Calculated properties

Task: estimate the rVV10 result for PtTi2S3Se3 [P3m1].
Answer: bulk modulus B_0 41 GPa

Q: What does CAM-B3LYP give for CdAlSbSe [R3m]?
A: The bulk modulus B_0 is 55 GPa.

Q: What does DFT-PBEsol give for ordered LaAlSe0.5S1.5 [Pm]?
A: The bulk modulus B_0 is 68 GPa.

Task: estimate the PET-OMat-S (machine-learned potential) result for GeSb2Se2Te2 [R-3m].
Answer: bulk modulus B_0 54 GPa